DFT (PBEsol) gives BiMg2S (space group #166) a heat of formation of -0.78 eV/atom.
HSE06+D3 predicts that V2W2O11 (space group R-3m) has a mass per unit volume of 5.115 g/cm^3, an average nearest-neighbor distance of 1.770 Å, a unit-cell edge length a of 5.384 Å, a lattice constant c of 25.04 Å and a ⟨d⟩ from the V site to its 6 NNs of 1.846 Å.
DFT (PBEsol) predicts that TaW2Ga (space group P4/mmm) (on the lattice of TaV2Ga) has a resistivity–mean free path product in the basal plane of 12.86 10⁻¹⁶ Ω m² and a ρλ along the c-axis of 6.123 10⁻¹⁶ Ω m².
DFT (PBEsol) gives Zn2Mo (space group #166) (using the MoPd2 cell parameters) a resistivity–mean free path product in the basal plane of 8.165 10⁻¹⁶ Ω m² and a ρλ along the c-axis of 17.66 10⁻¹⁶ Ω m².
DFT (r2SCAN) predicts that AgIrTe4 (space group #10) (P = 1 GPa) has a calculated band gap of 0.00 eV.
DFT (PBEsol) predicts that Cu2TiSb (space group #123) has a ρ(300 K) of 16.8 micro-ohm cm.
PET-OMAD-S (machine-learned potential) predicts that AlWTa2 (space group #123) has a heat of formation of -0.15 eV/atom.
DFT (LDA) predicts that ordered Ta0.5Nb0.5PtPd4 (space group #12) (under uniaxial strain of +1.5% in the [100] direction) has a density of states within about 0.4 eV of the Fermi energy of 0.669 states/eV per atom.